DFT results

r2SCAN+D3(BJ) run on CuAsO₄ (space group C2/m) finished: volume per atom = 10.5 Å³/atom
DFT (PBEsol) run on In2VCl5Br (space group I4mm) finished: volume per atom = 24.9 Å³/atom
PET-MAD-S 1.6 (machine-learned potential) run on Au5Ge (space group C2/m) (remark: doubtful) finished: volume per atom = 17.9 Å³/atom
MACE-MPA-0 (machine-learned potential) run on Sn₃ZrO (space group Pm3̄m) finished: volume per atom = 20.7 Å³/atom
HSE06 hybrid DFT run on Nb₂CoCu (space group I4/mmm), uniaxial strain ∥ [110]: +1.5% finished: volume per atom = 14.5 Å³/atom
DFT (PBEsol) run on Mo₂Al₃ (space group I4/mmm), external pressure of 6 GPa finished: volume per atom = 14.6 Å³/atom
r2SCAN+D3(BJ) run on SnPt₄S₃Se₇ (space group P3m1), -1.5% (0001) biaxial strain finished: volume per atom = 21.1 Å³/atom
r2SCAN+SOC run on RbLuTe₂ (space group P6₃/mmc) finished: volume per atom = 36.2 Å³/atom
rMS-RPBEl run on YAg₄Ga (space group Cmmm) finished: volume per atom = 19.6 Å³/atom
HSE06+D3 run on C2H6N10S2 (space group P-1) finished: volume per atom = 10.7 Å³/atom
DFT (PBEsol) run on Au₂CdTe₂ (space group P2₁/m) finished: volume per atom = 23.7 Å³/atom
SevenNet-0 (machine-learned potential) run on V₄Ir₄Zn₃Cu (space group I4mm) finished: volume per atom = 13.4 Å³/atom
MACE-MPA-0 (machine-learned potential) run on Ni₃CuAl₄ (space group P2/m) finished: volume per atom = 12.5 Å³/atom
r2SCAN meta-GGA run on CaSnS3 (space group Cmcm) finished: volume per atom = 21.7 Å³/atom
HSE06 hybrid DFT run on BaMgAg2V2O8 (space group P-3), +0.8% uniaxial strain along [0001] finished: volume per atom = 13.7 Å³/atom
DFT (PBEsol) run on Ta₄Mo₃Ir (space group Pmmm), +2.4% (001) biaxial strain finished: volume per atom = 16.6 Å³/atom
DFT (PBEsol) run on MgYPd (space group P6₃/mmc) finished: volume per atom = 20.9 Å³/atom
r2SCAN meta-GGA run on Bi₂CF₂ (space group P3̄m1) finished: volume per atom = 16.9 Å³/atom
rev-vdW-DF2 run on CdBi2S4 (space group R-3m) finished: volume per atom = 24.4 Å³/atom
DFT (PBEsol) run on AlV₃C₂N₂ (space group P6̄m2) finished: volume per atom = 8.9 Å³/atom
N12 run on RuPd₄IrSi₃ (space group Amm2) finished: volume per atom = 13.9 Å³/atom
PET-OMat-S (machine-learned potential) run on Ni2FeGaN (space group P4/mmm) finished: volume per atom = 10.8 Å³/atom
r2SCAN meta-GGA run on Sc5Pt4Sn (space group P4/mmm), +1.6% uniaxial strain along [100] (remark: doubtful: the k-mesh, or the interpolation on it, may be too coarse) finished: volume per atom = 18.9 Å³/atom
r2SCAN meta-GGA run on HfZrTi₂N₄ (space group R3m), external pressure of 6 GPa finished: volume per atom = 10.5 Å³/atom
DFT (PBEsol) run on TiNbPd₈ (space group P4/m) finished: volume per atom = 14.8 Å³/atom
MACE-MPA-0 (machine-learned potential) run on Rb₂SrSn₂S₄ (space group C2/m) finished: volume per atom = 31.6 Å³/atom
HISS run on TiRhCoPb (space group F4̄3m) (remark: not the ground state) finished: volume per atom = 15.6 Å³/atom
r2SCAN meta-GGA run on Mg₄ZnCdO₆ (space group C2) finished: volume per atom = 10.1 Å³/atom
MACE-MPA-0 (machine-learned potential) run on Zr₅Se₃S (space group Cm) finished: volume per atom = 22.0 Å³/atom
rev-vdW-DF2 run on LiHTe (space group Pmc2₁), +1.5% (100) biaxial strain finished: volume per atom = 23.2 Å³/atom
DFT (PBEsol) run on Pd6HfGe4 (space group P-6m2) finished: volume per atom = 15.6 Å³/atom
MS-PBEl run on NaBaCdSb (space group P4/nmm) finished: volume per atom = 33.4 Å³/atom